Crystal & Symmetry & Case & Method & Volume per atom [Å^3/atom] \\
\hline
ordered Mg0.25Zn0.75O & P3m1 & ε_biax = -1% in the (0001) plane & LDA & 11.5 \\
Ta6CN2 & P312 & - & PET-OMat-S (machine-learned potential) & 13.6 \\
μ-Nb6Fe7 & - & ε_biax = +2% in the (0001) plane & SevenNet-l3i5 (machine-learned potential) & 14.5 \\
InGa2N3 & P63mc & +1% [11-20] uniaxial strain & PET-OMat-S (machine-learned potential) & 13.2 \\
CoAl2 & Cmmm & - & LDA & 12.2 \\
TiPtS4 & P2/m & - & rev-vdW-DF2 & 18.9 \\
B2AlP2As & P3m1 & +1.2% uniaxial strain along [0001] & TPSS & 15.4 \\
ordered Ba0.5Sr0.5F2 & P4/mmm & - & TPSS & 18.5 \\